DFT results

Y2Te3 (R-3m), Hf on Y's site
functional: r²SCAN+rVV10 with HSE06 band edges
remark: further charges may be stable
(+1/0) donor level above the valence band: 1.45 eV
(+1/0) donor level below the conduction band: 0.06 eV

paralstonite Ba0.5Ca0.5CO3, oxygen interstitial
functional: HSE06 hybrid DFT
(+1/0) donor level above the valence band: 0.27 eV
(+1/0) donor level below the conduction band: 5.83 eV
(0/−1) acceptor level above the valence band: 2.67 eV
(0/−1) acceptor level below the conduction band: 3.43 eV
(−1/−2) double acceptor level above the valence band: 3.40 eV
(−1/−2) double acceptor level below the conduction band: 2.70 eV

ordered inverse spinel Zn2SnO4 (P4122), zinc on the tin site
functional: HSE06 hybrid DFT
(−1/−2) double acceptor level above the valence band: 1.49 eV
(−1/−2) double acceptor level below the conduction band: 1.83 eV

MgO, defect pair of a boron dopant on a magnesium site and a nitrogen dopant on an oxygen site
functional: HSE06 hybrid DFT
(0/−2) transition level above the valence band: 6.23 eV
(0/−2) transition level below the conduction band: 0.31 eV

ordered Mg0.25Hg0.75S (P-43m), mercury on the magnesium site
functional: r²SCAN+rVV10 with HSE06 band edges
remark: further charges may be stable
(+2/0) transition level above the valence band: 0.14 eV
(+2/0) transition level below the conduction band: 1.23 eV

Sr2GeO4 (Fddd), nitrogen dopant on an oxygen site
functional: r²SCAN with HSE06 band edges
(+1/0) donor level above the valence band: 1.25 eV
(+1/0) donor level below the conduction band: 3.98 eV
(0/−1) acceptor level above the valence band: 2.92 eV
(0/−1) acceptor level below the conduction band: 2.31 eV

wurtzite GaN (P63mc), Al on Ga's site next to P on N's site
functional: HSE06 hybrid DFT
(+1/0) donor level above the valence band: 0.19 eV
(+1/0) donor level below the conduction band: 3.01 eV

HgCd2Se3 (Cc), cadmium interstitial
functional: HSE06 hybrid DFT
remark: further charges may be stable
(+2/+1) double donor level above the valence band: 0.91 eV
(+2/+1) double donor level below the conduction band: 0.02 eV
(+1/0) donor level above the valence band: 0.94 eV
(+1/0) donor level below the conduction band: 0.00 eV

BaMg(CO3)2 (R-3), O vacancy
functional: DD-RSH-CAM
(−1/−2) double acceptor level above the valence band: 8.46 eV
(−1/−2) double acceptor level below the conduction band: 0.57 eV

hexagonal Y2O2S, oxygen-site vacancy
functional: DD-RSH-CAM
(−1/−2) double acceptor level above the valence band: 4.60 eV
(−1/−2) double acceptor level below the conduction band: 0.28 eV

monoclinic HfO2 (P21/c), In on Hf's site next to Si on Hf's site
functional: HSE06 hybrid DFT
remark: the host may rearrange around In_Hf–Si_Hf(+1)
(+1/0) donor level above the valence band: 0.43 eV
(+1/0) donor level below the conduction band: 5.25 eV

TbErAg2Se4 (Cmm2), Er vacancy
functional: r²SCAN with HSE06 band edges
remark: further charges may be stable; 4f levels left out
(−2/−3) triple acceptor level above the valence band: 0.16 eV
(−2/−3) triple acceptor level below the conduction band: 1.66 eV

SrAu2O4 (I41/a), gold on the strontium site
functional: r²SCAN with HSE06 band edges
(0/−1) acceptor level above the valence band: 2.00 eV
(0/−1) acceptor level below the conduction band: 1.25 eV

Zn4V2O9 (P21), V vacancy, site 2a at 0.14 0.17 0.0
functional: r²SCAN with HSE06 band edges
remark: further charges may be stable
(+1/0) donor level above the valence band: 1.47 eV
(+1/0) donor level below the conduction band: 2.52 eV
(0/−1) acceptor level above the valence band: 2.09 eV
(0/−1) acceptor level below the conduction band: 1.90 eV
(−1/−2) double acceptor level above the valence band: 2.25 eV
(−1/−2) double acceptor level below the conduction band: 1.75 eV

wurtzite CdS, sulfur-site vacancy
functional: r²SCAN+rVV10 with HSE06 band edges
remark: further charges may be stable
(+2/0) transition level above the valence band: 1.06 eV
(+2/0) transition level below the conduction band: 1.17 eV

NbRhGe (F-43m), hydrogen interstitial
functional: HSE06 hybrid DFT
remark: further charges may be stable
(+1/−1) transition level above the valence band: 1.33 eV
(+1/−1) transition level below the conduction band: 0.01 eV